Computed values

formula  symmetry  case  functional  remark  result
amorphous oxide with a metal composition of In:Ga:Zn = 1:4:1  -  O atom (neighbours Ga at 1.85 Å (which has 4 O), Ga at 1.88 Å (4 O), Ga at 1.89 Å (4 O); 2.5 Å from the defect) at an O vacancy holding one H (charge +1; as H on metal; the missing O was bonded to 3 Ga; nearest metals Ga at 1.8 Å, Ga at 2.0 Å, Ga at 2.5 Å, Ga at 3.4 Å and In at 3.6 Å)  r2SCAN  not checked against measurements; a learned potential made the glass; without the cell's charged background, about 0.2 eV higher per unit of positive charge; with the core hole its sign may differ  initial-state O 1s core-level shift (CLS) from the mean O binding energy in the defect-free film 0.90 eV; initial-state oxygen 1s core-electron binding energy minus that of the same atom without the defect 0.52 eV
Zn_n (n = 2) on O-precovered W(110) (½ ML O in threefold hollows, 2×1 periodicity)  -  lowest-energy structure found, unreacted with the surface  r2SCAN+rVV10  this method missed its lab check  binding energy per atom relative to isolated adatoms (positive = bound) 0.19 eV; single-atom removal energy, referenced to an isolated adatom on the surface 0.38 eV; energy per metal atom referenced to the bulk phase of the metal 0.37 eV; E_bind per atom, free-atom reference (positive = stable) 1.32 eV
Cu(100) with no preadsorbed species  -  band of the symmetric C-H stretch of CH3 bonded to N (2 modes per cell) at the reacting site after the step SiMe3(NMe2) → SiMe3* + NMe2*, in-plane cell area of 1.0 nm²  r2SCAN+rVV10  the product may have lower forms  ⟨d⟩ of the stretching bonds 1.102 Å; longitudinal interatomic force constant (Cartesian IFC) of the bond 26.5 eV/Å²
Si  -  carbon–tellurium complex (C_Si–Te_Si), charge +1, spin 1/2, about C3v symmetry, nucleus: Si with 1 C at 1.92 Å and 3 Si at 2.36 to 2.41 Å, 1.92 Å from the atom with the most spin, mean of 3 alike  r2SCAN on HSE06 geometries  sensitive to the k-mesh; rough, as it's sensitive to the k-mesh; the isotropic part lacks core polarization  ²⁹Si isotropic hyperfine coupling constant 23.0 MHz; anisotropic ²⁹Si hyperfine constant b (A∥ = a + 2b) 0.80 MHz
amorphous In-Ga-Zn oxide (In:Ga:Zn = 2:3:1)  -  O atom (neighbours Ga at 1.79 Å (which has 4 O), In at 2.09 Å (6 O); 3.47 Å from the defect) at an O vacancy (charge +2; the missing O was bonded to 1 In, 1 Ga and 1 Zn; nearest metals In at 2.8 Å, Zn at 2.9 Å, Ga at 3.1 Å, In at 3.3 Å and Ga at 3.5 Å)  LAK with a full core hole on r2SCAN geometries  such values missed their lab check; a learned potential made the glass; includes a lasting rearrangement of the glass  O K-edge NEXAFS onset shift referenced to the same atom without the defect -0.11 eV; O K-edge XAS spectral centroid relative to that of the same atom in the absence of the defect 0.23 eV
HfZrO4  Pc, no. 7  gold substituting for hafnium (Au_Hf), polar orthorhombic phase, Hf and Zr in alternate (001) planes, charge -2, spin 1/2, about C1 symmetry, nucleus: Au with 4 O at 2.09 to 2.24 Å, part of the defect and with the most spin  r2SCAN on HSE06 geometries  -  N↑ − N↓ in the atom's Voronoi cell 0.528 electrons
Cu(CH3N(CH3)CH2C(CH3)O)(dmap) adsorbed on Al/Cu-terminated θ-CuAl2(101)  -  dmap: 1-dimethylamino-2-propoxide  rev-vdW-DF2  a bond is so stretched that an adsorbate may be little more than its pieces  shortest adsorbate-to-substrate Cu–Al bond distance 2.48 Å; shortest Cu-Cu bond length at the adsorbate/surface interface 2.51 Å; shortest adsorbate-to-substrate O–Al bond distance 1.84 Å; shortest adsorbate-to-substrate C–Al bond distance 2.07 Å; shortest adsorbate-to-substrate O–Cu bond distance 2.21 Å; d_max(C-C) within the adsorbate 1.53 Å
α-cristobalite SiO2(101) slab bearing 4.9 single silanols (≡Si-OH) per square nanometer of surface  -  band of the O-H stretch of weakly hydrogen-bonded OH bonded to Si (the higher in wavenumber of 2 such; 3 modes per cell) at the reacting site before the step O-H* + Si(nPr)(OMe)3 → O-Si(nPr)(OMe)2* + MeOH, in-plane cell area of 1.6 nm²  PBEsol  -  ⟨d⟩ of the stretching bonds 0.979 Å
BAs  F-43m, no. 216  O interstitial at the As-core 90° Shockley partial dislocation, Burgers vector 1/6⟨112⟩, line along ⟨110⟩, glide plane (111), core structure: glide set, with the double-period reconstruction, one defect per 13.5 Å of line  r2SCAN  not checked against measurements; includes the potential of a charged line, which depends on the cell  (0/-2) transition level above the bulk valence band maximum for the defect at the dislocation core 0.49 eV
amorphous oxide with a metal composition of In:Ga:Zn = 3:1:1  -  O atom (bonded to 1 In, 1 Ga and 2 Zn; 3.15 Å from the defect) at an O vacancy with one H 3.4 Å away (charge -1; as H on metal; the missing O was bonded to 2 In, 1 Ga and 1 Zn; the metals nearest to the vacant site are In at 1.9 Å, In at 1.9 Å, In at 2.5 Å, Zn at 2.5 Å and Ga at 3.3 Å)  HSE06 on r2SCAN geometries  such values missed their lab check; a learned potential made the glass; metals trap two of the electrons, and in HSE06 such forms are almost never as stable as charge +1  ¹⁷O NMR quadrupolar coupling parameter C_Q 2.59 MHz
a-In-Zn-O (cation ratio In:Zn = 2:1)  -  O atom (bonded to 2 In and 2 Zn at 1.93 to 2.30 Å), defect-free, melt-quenched sample 8  r2SCAN with semicore states  such values missed their lab check; a learned potential made the glass; the sign means little, as η is near 1  ¹⁷O NMR quadrupolar coupling parameter C_Q 2.62 MHz
second intermediate in the aqueous cleavage of the Si-H bond of SiH2(NH2)-H (a cluster model of hydrogen-rich nitride or polysilazane) by F⁻  -  3 further explicit waters, etchant at 1 mol/L, associative path; at this point: adduct  B3LYP-D4/C-PCM  -  length of the Si–H bond to the leaving group 1.486 Å; silicon–fluorine distance in the new bond 1.739 Å; ∠(new ligand–central atom–leaving group) 93 degrees
B-Nb2O5  C2/c  B on Nb's site  r2SCAN with HSE06 band edges  the host's gap is unsure; the carriers probably lie mostly on the host's atoms  (+2/+3) CTL above the VBM 1.01 eV; (+2/+3) CTL below the CBM 3.05 eV; (-2/+2) CTL above the VBM 1.71 eV; (-2/+2) CTL below the CBM 2.35 eV
a-In-Zn-O (cation ratio In:Zn = 1:3)  -  O atom (of a hydroxyl; neighbours Zn at 2.04 Å (which has 4 O), Zn at 2.05 Å (4 O), In at 2.21 Å (6 O); H at 1.005 Å; 1.01 Å from the defect) at interstitial H (charge +1; as a hydroxyl; nearest metals Zn at 2.3 Å, Zn at 2.4 Å, In at 2.7 Å, Zn at 2.9 Å and Zn at 3.2 Å)  r2SCAN  such values missed their lab check; a learned potential made the glass; includes a lasting rearrangement of the glass  ¹⁷O NMR quadrupolar coupling parameter C_Q -3.79 MHz; quadrupole asymmetry parameter η 0.49
I transfer from adsorbed SiI2N(CH3)2 to the Mo/Si-terminated tetragonal MoSi2(110) surface to give SiIN(CH3)2* and I*  -  -  RPBE//rev-vdW-DF2  an adsorbate has partly split; no saddle was found on the path; the top lies below the separated reactants or products  top of the proposed energy profile, referenced to the adsorbed reactant 0.01 eV
clean m-HfO2(-111)  -  surface O atom (bonded to 2 Hf, and to Mo of the adsorbate; 0.1 Å above the adsorbate-free surface's top heavy atom) beside intact adsorbed MoOCl4, adsorbate coverage of 0.76 per nm²  r2SCAN on r2SCAN+rVV10 geometries  -  atoms-in-molecules (AIM) charge on O in the ground state -1.10 e; QTAIM charge of O in the presence of the core hole, including the hole's charge -0.74 e